F6 In1 La1 [Fm-3m, cubic] by r2SCAN+D4 → static permittivity 6
In3Al2P3Sb2 [R3m], on the lattice of In3Al2As3Sb2 by DFT-PBEsol → lowest optical phonon at the zone centre (negative if imaginary) 31.71 cm⁻¹
gamma-TiCu [P4/nmm, tetragonal], +1.5% (110) biaxial strain by DFT (r2SCAN) → lowest optical phonon at the zone centre (negative if imaginary) 166.1 cm⁻¹
HfTiGe2O8 [I-4] by DFT (r2SCAN) → lattice constant a 4.776 Å, lattice constant c 10.41 Å, density 6.987 g/cm³, mean distance to the nearest neighbour 1.820 Å, shortest distance from Hf to its first shell of neighbours 2.091 Å, longest distance from Hf to its first shell of neighbours 2.268 Å